Calculated properties

## NaLiGa$_2$Te$_4$ [I-42m, no. 121]
PET-MAD-S 1.6 (machine-learned potential) results
energy difference ΔE with respect to the I-4 ordered configuration: 34.44 meV atom⁻¹

## GaAl$_2$BN$_4$ [Aem2, no. 39]
PBE+D3(BJ) results
remark: doubtful: it includes the strain energy of another functional's geometry
energy difference ΔE with respect to the I-4 ordered configuration: 1.586 meV atom⁻¹